Computed values

With DFT (r2SCAN), we obtain for Ba6SrZr(BO3)6 (R-3) a shear modulus G of 35 GPa and an elastic modulus (E) of 89 GPa.

With DFT (r2SCAN), we obtain for Sc2TcNi (P4/mmm) (remark: the magnetic order is undecided) a magnetization M of 0.08 μB/atom.